Calculated properties

- diffusion of H along the Σ11 (113)[1-10] symmetric tilt GB in fcc Cu: RPBE (remark: the same calculation in r2SCAN missed its lab check) segregation energy from the Cu lattice interior, most stable bulk site as reference (negative = stable segregation) -0.08 eV